r2SCAN+rVV10 run on Al2Te3 bilayer (α-In2Se3 type) with the upper layer fourfold side up on the lower layer fourfold side down, sliding from AbBcA BaCcB to AbBcA CbAaC, stacking order: bottom → top, anions: uppercase (remark: this method missed its lab check) finished: shear domain wall width (Frenkel-Kontorova model) = 4.37 nm
r2SCAN+rVV10 on r2SCAN geometries run on H-saturated 4H-SiC(0001) in which each topmost Si carries one H, recoil ejection of SiH from the surface, whole SiH group kicked along the outward surface normal, 3 Si–C bonds to the surface, group's Si atom 1.49 Å below the topmost atom, 0.98 nm² cell, 0 K (remark: not checked against measurements) finished: unrelaxed binding energy of SiH (cost of removal as a neutral unit, all atoms fixed) = 10.50 eV
DD-PBE0 on HSE06 geometries run on hafnon (hafnium orthosilicate), N_O–B_Si pair, charge -1, spin 1/2, about Cs symmetry, nucleus: N with 1 B at 1.55 Å and 2 Hf at 2.18 to 2.24 Å, part of the defect and with the most spin finished: isotropic ¹⁴N hfcc = 24.6 MHz, ¹⁴N anisotropic hyperfine constant b (A∥ = a + 2b) = 38.9 MHz, ¹⁴N NQCC = 5.91 MHz, spin density integrated over the atom's Voronoi cell = 0.876 electrons
B3LYP-D4/C-PCM run on the second intermediate in the aqueous cleavage of the Si-N bond of SiF3-NHSiF3 (a cluster model of silicon nitride) by F⁻, 3 further explicit waters, etchant at 1 mol/L, associative path; at this point: adduct finished: Si–N(leaving group) distance = 1.804 Å, new Si–O bond length = 1.963 Å, ∠(new ligand–central atom–leaving group) = 88 °
DD-RSH-CAM run on Y3Al5O12 garnet, Ag_Al, 16a site, CN = 6 (O), d_avg = 1.92 Å finished: ZPL (h⁺ capture at q = -2) = 4.55 eV, reorganization energy for hole capture by the q = -2 defect = 1.46 eV, mean phonon energy Eph for capture of a hole by the -2 charge state = 61 meV, Huang–Rhys factor (lower bound) for hole capture in the -2 charge state = 24.0, classical activation barrier to radiationless hole capture at a centre of charge -2 = 1.64 eV, PL band maximum ħω_max for radiative capture of a VBM hole in charge state -2 = 3.09 eV
r2SCAN+rVV10 run on OH-terminated amorphous InGaZnO4 (6.9 OH nm⁻²), band of the Si-H stretch of SiH2 bonded to two O (the higher in wavenumber of 2 such; one mode per cell) at the reacting site after the step O-H* + O-SiH2(NHtBu)* → (O)2SiH2* + tBuNH2 (earlier: SiH2(NHtBu)2 binds at O-H and loses NHtBu as tBuNH2), in-plane cell area of 1.2 nm² (remark: one small patch, and a learned potential made the glass; the product may have lower forms) finished: avg. bond length (stretching bonds) = 1.483 Å, bond-projected interatomic force constant in Cartesian coordinates = 16.4 eV/Å²
HISS run on β-Si3N4 (P63/m), vacancy of N next to interstitial H, on the N site with 3 Si neighbours at a mean 1.74 Å, net spin 1 μB at charge -1 and 0 μB at charge -2, in a metastable form at charge -2 (remark: one charge is never the lowest (negative U); such values missed their lab check) finished: Franck–Condon energy EFC in final charge state -1, from the ground-state geometry of initial charge state -2 = 1.16 eV, Huang–Rhys factor in charge state -1, starting from the geometry of charge state -2 = 20, effective vibrational energy ħΩ of the charge -1 state along the -1/-2 configuration coordinate = 53 meV, Franck–Condon energy EFC in final charge state -2, from the ground-state geometry of initial charge state -1 = 1.22 eV, Huang–Rhys factor in charge state -2, starting from the geometry of charge state -1 = 20, effective vibrational energy ħΩ of the charge -2 state along the -1/-2 configuration coordinate = 57 meV
harmonic transition-state theory on optB88-vdW//rev-vdW-DF2 run on IrCl3* → IrCl2* + Cl* on Si-terminated IrSi(011) (b < a < c) with 12.7 H nm⁻² preadsorbed, in-plane cell area 1.57 nm² (remark: the same calculation in rev-vdW-DF2 missed its lab check on clean surfaces' barriers; the barrier may be too high, as the path starts above the reactants' lowest state; no saddle, and the path may rise further; may be too fast, as any rise to the separated fragments isn't counted) finished: log10 of the unblocked reaction probability per gas-surface encounter at 300 °C (no blocking by the layer) = 0.0
r2SCAN with HSE06 band edges run on cubic MgSe8Zn7 (F-43m, cubic), Sr_Mg, atomically ordered alloy finished: only stable charge state = 0.00 e
HSE run on monoclinic zirconium dioxide (P21/c, monoclinic), H_i–Sc_Zr pair, charge +1, spin 1/2, about C1 symmetry, nucleus: Sc with 7 O at 2.11 to 2.27 Å and 1 H at 2.28 Å, part of the defect, 2.27 Å from the atom with the most spin (remark: transition-metal guests' couplings missed their lab check; a lower, rearranged state exists) finished: isotropic ⁴⁵Sc hyperfine coupling constant A_iso = -10.3 MHz, axial ⁴⁵Sc HFC parameter b (A∥ = A_iso + 2b) = -0.30 MHz
r2SCAN on HSE06 geometries run on quartz (silicon dioxide) (P3221, trigonal), Ag_Si, charge +1, spin 1, about C1 symmetry, nucleus: O with 1 Si at 1.63 Å and 1 Ag at 1.89 Å, 2.88 Å from the atom with the most spin (remark: a lower, rearranged state exists; may be spin-contaminated; in a test radical the isotropic part was over 25% off the all-electron value) finished: isotropic ¹⁷O HFCC = 3.80 MHz, anisotropic ¹⁷O hyperfine coupling constant b (A∥ = a + 2b) = 13.7 MHz
rev-vdW-DF2 run on reaction cyclo[CH2CHCHCHCHCH]* → C6H6* + H* on Al/Ru-terminated RuAl(110) finished: dTS(C-H), breaking bond = 1.56 Å, abs(ν_imag) at the TS, rigid slab = 1006 1/cm, q_Bader(ads) at the TS = -0.80 e, ΔZPE‡ (forward) = -0.18 eV
rev-vdW-DF2 run on reaction Ru(cymene)(tmm)* + O* → Ru(CH2C(CH)CH2)(cymene)* + OH* on Ru(0001) precovered with 7.5 O per nm², 1.59 nm² cell, cymene: p-cymene, tmm: trimethylenemethane finished: dTS(C-H), breaking bond = 1.41 Å, H–O distance in the transition state, forming bond = 1.27 Å, abs(ν_imag) at the TS, rigid slab = 1366 1/cm, q_Bader(ads) at the TS = -0.26 e, ΔZPE‡ (forward) = -0.13 eV
RPBE-D3//r2SCAN+rVV10 run on GeH4 adsorbed on bare hexagonal La2O3(0001), coverage 0.83 per nm², intact (remark: not checked against measurements) finished: adsorption energy (negative if bound) = -0.27 eV
r2SCAN + Landauer transport run on W solute at the Σ9 (221)[1-10] STGB in bcc Mo, substitutional solute on the Mo site, 3.36 atoms nm⁻² (remark: this method missed its lab check on pure metals' clean boundaries; the solute hardly binds there; the solute's site lies off the boundary plane; may not be converged) finished: additional specific resistance due to the solute = 0 fΩ m², area-specific resistance = 0.894 fΩ m², average probability of electron reflection = 51.7 %, ballistic Landauer conductance per unit area = 0.5786 ×10¹⁵ S/m²
RPBE on rescaled PBEsol geometries run on cubic titanium mononitride (TiN) (Fm-3m, cubic), (3 3 1) facet, unreconstructed, vicinal to Ti-terminated (111), second-lowest-energy step-edge termination (PBEsol, midway chemical potentials), least-coordinated atom Ti with 2 neighbours, deficit of 0.33 N atoms per period relative to bulk and terraces (remark: not checked against measurements) finished: surface energy σ (chemical potentials midway between the pure elements' limits) = 3.46 J m⁻²
r²SCAN run on an N vacancy near the interface of SiO2 on Si3N4, 1.8 Å into the amorphous Si3N4 from interface 1 (remark: one site in one model; the defect moves or rebonds away from this site; the same calculation in HSE06 missed its lab check) finished: (+1/-1) charge transition level above the a-Si3N4 VBM = 1.75 eV
r²SCAN run on a-InGaZnO (In:Ga:Zn = 1:2:1), O atom (neighbours Ga at 1.85 Å (which has 3 O), Zn at 1.90 Å (4 O), In at 2.05 Å (5 O); 3.2 Å from the defect) at an O vacancy holding one H (charge 0; as H on metal; the missing O was bonded to 2 Ga and 1 Zn; nearest metals Zn at 1.7 Å, Ga at 1.9 Å, Ga at 1.9 Å, Ga at 3.1 Å and Zn at 3.3 Å) (remark: not checked against measurements; a learned potential made the glass; it may ionize in a larger cell; this form is never the stable one in HSE06) finished: isotropic ¹⁷O hyperfine constant a_iso = -90.0 MHz, smallest-magnitude principal value of the ¹⁷O hyperfine tensor = -79.0 MHz, principal ¹⁷O HFCC (middle in magnitude) = -80.0 MHz, ¹⁷O hyperfine coupling Azz (largest-magnitude principal value) = -111 MHz
r2SCAN+rVV10 run on (2×1)-reconstructed Si(100) surface with each dimer atom capped by a single H, band of the bend of SiH bonded to three Si (10 modes per cell) at the reacting site before the step Si-H* + Hf(MeCp)2Me(OMe) → Si-Hf(MeCp)2(OMe)* + CH4, in-plane cell area of 1.2 nm² finished: harmonic vibrational frequency of the band's lowest mode = 599 1/cm, ν̃_harm of the band's highest-wavenumber component = 635 1/cm
r2SCAN+rVV10//rev-vdW-DF2 run on the reaction SiHCl3* → SiCl3* + H* on Si-terminated NbSi2(10-12) precovered with 5.2 I per nm², 1.53 nm² cell (remark: the same calculation in rev-vdW-DF2 missed its lab check on clean surfaces' barriers; the clean surface's value is doubtful; it binds differently on the clean surface) finished: transition-state destabilisation relative to the clean surface, both energies referenced to the gas (positive = less stable) = 0.72 eV
r²SCAN run on wurtzite Al0.67Sc0.33N with 2.08% Zn on the cation sublattice and 2.08% O on the anion sublattice, 0 GPa, one Al31Sc16ZnN47O quasirandom supercell, spatially uniform +P to −P switching through P6_3/mmc (remark: the same calculation in r2SCAN+rVV10 missed its lab check; real films switch at far lower fields) finished: intrinsic switching field from the maximum slope of the energy path, forward = 12.7 MV/cm, intrinsic coercive field for backward switching, from the steepest slope of the energy path = 12.3 MV/cm
transition-state theory with Eckart tunneling on r2SCAN-D4//ωB97X-D3(BJ) run on gas-phase abstraction Rh(MeCp)(chd) + Cl → Rh(cyclo[C(CH2)CHCHCHCH])(chd) + HCl, chd: 1,3-cyclohexadiene (remark: not checked against measurements; in ωB97M-V at 300 °C it's limited by collisions, so only an upper bound; a lower saddle may exist; overstated, as the saddle lies below the reactants; the pair may be trapped as a complex) finished: log10 k at 100 °C (high-pressure limit, k in cm³ molecule⁻¹ s⁻¹) = -9.4, log10 k at 200 °C (high-pressure limit, k in cm³ molecule⁻¹ s⁻¹) = -9.4, log10 k at 300 °C (high-pressure limit, k in cm³ molecule⁻¹ s⁻¹) = -9.3, log10 k at 400 °C (high-pressure limit, k in cm³ molecule⁻¹ s⁻¹) = -9.3
DD-PBE0 on HSE06 geometries run on cubic carbon (C) (Fd-3m, cubic), Pt_C, charge -1, spin 3/2, about Td symmetry, nucleus: Pt with 4 C at 1.88 Å, part of the defect and with the most spin (remark: transition-metal guests' couplings missed their lab check; the orbital term is left out, and may be large) finished: axial hyperfine parameter b for platinum-195 (defined by A∥ = a + 2b) = 0.00 MHz
r2SCAN+rVV10 run on Pca21-phase HfO2 with strontium on 3.12% of its cation sites, 1.56% of its O sites vacant to compensate and a further 3.12% vacant without compensation, zero stress, single Hf31SrO61 SQS, homogeneous polarization switching via the tetragonal phase (remark: this method missed its lab check; real films switch at far lower fields) finished: intrinsic switching field from the maximum slope of the energy path, forward = 14.8 MV/cm, intrinsic coercive field for backward switching, from the steepest slope of the energy path = 9.2 MV/cm
PBEsol ΔSCF on r2SCAN+rVV10 geometries run on bare, unpassivated (-111) surface of the monoclinic polymorph of HfO2, surface O atom (bonded to H and 2 Hf; 0.1 Å above the adsorbate-free surface's top heavy atom) beside reacted EtCOOH (split into C3H5O2 (on Hf) and H (on O)), coverage = 0.76/nm2 (remark: its lab check passed, but had no case like this; other products may be lower) finished: O 1s binding energy (referenced to the vacuum level of the adsorbate-free surface, calibrated to one measured line) = 537.25 eV, O 1s binding energy shift relative to the substrate peak = 1.60 eV
ωB97M-V/C-PCM//B3LYP-D4 run on the aqueous cleavage of the Si-C bond of Si(OSiH3)2(OH)-CH3 (a cluster model of a low-k organosilicate) by NH2O⁻, 3 further explicit waters, etchant at 1 mol/L, associative path (remark: this method missed its lab check; B3LYP-D4 and ωB97M-V disagree, so the saddle may be misplaced) finished: Gibbs free energy barrier at 25 °C (largest rise from the reactants or any preceding minimum) = 147.6 kJ/mol, log10(k_Eyring/s⁻¹) per bond at 25 °C with 1 mol/L etchant = -13.1
r²SCAN run on gallium zinc oxide (amorphous, 1 Ga per 1 Zn), O atom (bonded to 2 Ga and 1 Zn; 2.87 Å from the defect) at an O vacancy (charge +2; the missing O was bonded to 2 Ga and 1 Zn; nearest metals Ga at 3.0 Å, Zn at 3.0 Å, Ga at 3.0 Å, Ga at 3.0 Å and Ga at 3.7 Å) (remark: not checked against measurements; a learned potential made the glass; includes a lasting rearrangement of the glass; without the cell's charged background, about 0.2 eV higher per unit of positive charge; with the core hole its sign may differ) finished: initial-state ΔBE(O 1s) vs. the O mean in the defect-free film = -0.20 eV, ΔEB(O 1s, initial state) with respect to the same site in the defect-free cell = 0.07 eV
GGA-PBEsol run on isolated Pt adatom on strained Rh(111) (in-plane εxx = εyy = −3%) finished: d_min(adatom–Rh) at the lowest-energy adsorption site = 2.52 Å, elevation above the unadsorbed surface's outermost atom at the energetically lowest site = 2.04 Å, net atomic charge from Bader analysis at the most stable site = -0.19 e, size of the adatom's Hirshfeld spin moment at its lowest-energy binding site = 0.00 μB, energy of the hcp hollow relative to the fcc hollow = 0.073 eV
HSE06 + transition-state theory with a kT/h prefactor run on •N=Si2 center near the interface of Si3N4 on Si(001), 1.6 Å into the amorphous Si3N4 from interface 1, total charge 0, reaction: N-H → bare N + H in a nearby bond (remark: one path at one site in one model; the bonds that change differ from those named; not checked against measurements) finished: log10(kf/s⁻¹) with zero-point energy correction at 125 °C = -14.9, log10(kf/s⁻¹) with zero-point energy correction at 400 °C = -3.3
GGA-PBEsol run on single tin atom on the (100) face of silver (remark: the same calculation in r2SCAN+rVV10 missed its lab check on barriers) finished: Ed (hopping, easiest direction) = 0.626 eV, exchange diffusion barrier with a surface atom = 0.612 eV
r²SCAN run on substitutional In on the Zr site in amorphous ZrB2, mean value over the sites sampled (remark: not checked against measurements; a learned potential made the glass; sites were chosen for an easy hop of the host's atom) finished: binding energy to a neighboring Zr vacancy (positive = attractive) = 0.30 eV
r2SCAN on HSE06 geometries run on HZO (HfZrO4) (Pc, monoclinic), F_O–Al_Hf pair, polar orthorhombic phase, Hf and Zr in alternate (001) planes, charge -1, spin 1/2, on the O site with 2 Hf and 1 Zr at a mean 2.11 Å, about C1 symmetry, nucleus: Zr with 7 O at 2.07 to 2.26 Å, 3.52 Å from the atom with the most spin finished: spin density integrated over the atom's Voronoi cell = 0.028 electrons